{"compound": "V_N near the SiO2/Al0.25Ga0.75N interface on the polar faces of Al0.25Ga0.75N", "system": "0.7 Å into the Al0.25Ga0.75N from interface 2, the N face, (000-1), of Al0.25Ga0.75N against SiO2, at a site bonded to 1 Al + 2 Ga + 1 Si", "method": "HISS", "remark": "one site in one model; a metastable level in HSE06; the defect moves or rebonds away from this site; includes a wider rearrangement of the stack; its rebonding leaves an atom further out short of a bond; the same calculation in HSE06 missed its lab check", "transition level above valence band of Al0.25Ga0.75N (+3/+2) [eV]": 2.40, "transition level above valence band of Al0.25Ga0.75N (+2/+1) [eV]": 0.99}
{"compound": "N dangling bond back-bonded to two Si with F added, near the interface of Si3N4 with the polar faces of Al0.25Ga0.75N", "system": "interface 1, a-Si3N4 on the metal face of Al0.25Ga0.75N(0001), 3.3 Å into the Si3N4", "method": "HISS", "remark": "one site in one model; a lower structure may be missing; the passivant doesn't stay bonded at the defect; the defect moves or rebonds away from this site; a nearby site is lower; a lower state of another sort isn't counted; the same calculation in HSE06 missed its lab check", "transition level above valence band of Al0.25Ga0.75N (0/-1) [eV]": 1.72}